Ti (Fm-3m), (110) surface, 5.7 Å film | DFT-r2SCAN | DOS within ~0.2 eV of EF 1.393 states/eV per atom
Al2Cu (Immm, #71), (001) slab, 16.6 Å thick film | DFT-PBE | DOS within ~0.2 eV of EF 0.325 states/eV per atom
W3GeSi5 (Cm, #8), (010) slab, 6.8 Å thick film | DFT-PBE | DOS within ~0.2 eV of EF 0.677 states/eV per atom
orthorhombic NiGe (Pnma), (100) surface, 5.3 Å film | WC | DOS within ~0.2 eV of EF 0.630 states/eV per atom
MgCd3, (0001) surface slab, ≈10 Å thick, Mg → Sc substitution at the outermost Mg sites | DFT-PBEsol (remark: doubtful) | DOS within ~0.2 eV of EF 0.662 states/eV per atom
ZrMoN2 (P-6m2, #187), (11-20) slab, 6.0 Å thick film | DFT-PBEsol | DOS within ~0.2 eV of EF 0.922 states/eV per atom
ScIr3, (111) surface slab, ≈9 Å thick, Sc → La substitution at the outermost Sc sites | DFT-r2SCAN (remark: doubtful) | DOS within ~0.2 eV of EF 0.720 states/eV per atom
Co2Pd (I4/mmm), (110) surface, 9.2 Å film | DFT-PBEsol | DOS within ~0.2 eV of EF 1.042 states/eV per atom | DOS spin polarization near EF -67.76 % | maximum atom-resolved spin moment 1.907 μ_B
Fe3C, (100) surface slab, ≈8 Å thick, Fe → Co substitution at the outermost Fe sites | revPBE | DOS within ~0.2 eV of EF 0.866 states/eV per atom | DOS spin polarization near EF -40.28 % | maximum atom-resolved spin moment 2.922 μ_B
MoSi (P213) | DFT-r2SCAN | DOS within ~0.2 eV of EF 0.630 states/eV per atom
CoPtGeSi (Pmn21, #31), (100) slab, 7.0 Å thick film | DFT-PBE | DOS within ~0.2 eV of EF 0.651 states/eV per atom
Hf3S2Se2Te2 (C2/m, #12), isolated sheet, 1 layer thick | rev-vdW-DF2 | DOS within ~0.2 eV of EF 0.172 states/eV per atom
Ru2CSi (P21, #4), (100) slab, 4.4 Å thick film | DFT-PBE | DOS within ~0.2 eV of EF 0.386 states/eV per atom
orthorhombic OsB2 (Pmmn), (100) surface, 7.2 Å film | DFT-PBE | DOS within ~0.2 eV of EF 0.306 states/eV per atom
Pt3SSe2Te3 (P3m1, #156), isolated sheet, 2L | PBE+D3(BJ) (remark: doubtful) | DOS within ~0.2 eV of EF 0.299 states/eV per atom
4H-Ag (P63/mmc, #194) | DFT (LDA) | DOS within ~0.2 eV of EF 0.274 states/eV per atom | mean carrier speed at the Fermi energy 13.51 10⁵ m/s
CoAl (R-3m, #166), (11-20) slab, 5.4 Å thick film | DFT (LDA) | DOS within ~0.2 eV of EF 1.049 states/eV per atom | DOS spin polarization near EF -48.28 % | maximum atom-resolved spin moment 0.983 μ_B
CoNiGeSi (Pmn21, #31), (010) slab, 16.0 Å thick film | DFT-PBEsol | DOS within ~0.2 eV of EF 0.674 states/eV per atom
Au3AgIn (P3m1), (11-20) surface, 9.2 Å film | DFT-PBEsol (remark: doubtful) | DOS within ~0.2 eV of EF 0.372 states/eV per atom
MnSiSb2 (P3m1, #156) | DFT-PBEsol | DOS within ~0.2 eV of EF 0.500 states/eV per atom | mean carrier speed at the Fermi energy 4.036 10⁵ m/s | DOS spin polarization near EF -36.86 % | maximum atom-resolved spin moment 3.489 μ_B
LiNiO2 (I41/amd, #141), (001) slab, 6.3 Å thick film | DFT-PBE | DOS within ~0.2 eV of EF 0.529 states/eV per atom
RhCo (R-3m, #166) | PBE+D2 | DOS within ~0.2 eV of EF 1.400 states/eV per atom | mean carrier speed at the Fermi energy 3.640 10⁵ m/s | DOS spin polarization near EF -27.48 % | maximum atom-resolved spin moment 1.900 μ_B
NbWTe4 (Cm), sheet, 4 layers | PBE+D3(BJ) | DOS within ~0.2 eV of EF 0.527 states/eV per atom
Zr3CN2 (Immm, #71), (010) slab, 9.2 Å thick film | DFT-r2SCAN | DOS within ~0.2 eV of EF 0.226 states/eV per atom
LaIrP (I41md, #109), (110) slab, 8.7 Å thick film | optB88-vdW | DOS within ~0.2 eV of EF 0.530 states/eV per atom
ZrCuSiAs (P4/nmm, #129), (100) slab, 5.5 Å thick film | optB88-vdW (remark: doubtful: the k-mesh, or the interpolation on it, may be too coarse) | DOS within ~0.2 eV of EF 0.615 states/eV per atom
B2 CoFe (Pm-3m, #221), (110) slab, 12.1 Å thick film | DFT-PBEsol | DOS within ~0.2 eV of EF 0.695 states/eV per atom | DOS spin polarization near EF -52.10 % | maximum atom-resolved spin moment 2.881 μ_B
FeB-type TiSi (Pnma, #62), (010) slab, 5.4 Å thick film | DFT-r2SCAN | DOS within ~0.2 eV of EF 0.481 states/eV per atom
HfZrCN (R3m, #160), (11-20) slab, 4.9 Å thick film | DFT-PBE | DOS within ~0.2 eV of EF 0.417 states/eV per atom
WP (P-6m2, #187), (11-20) slab, 8.0 Å thick film | revPBE | DOS within ~0.2 eV of EF 0.732 states/eV per atom
K, (0001) surface slab, ≈8 Å thick, K → Rb substitution at the outermost K sites | DFT-PBEsol | DOS within ~0.2 eV of EF 0.768 states/eV per atom
Li3As (Pm-3m, #221) | DFT-PBEsol | DOS within ~0.2 eV of EF 0.458 states/eV per atom